DFT-r2SCAN gives HfSnO4 (P2/c) a density of 8.31 g/cc and a formation energy with respect to competing phases of 30 meV/atom.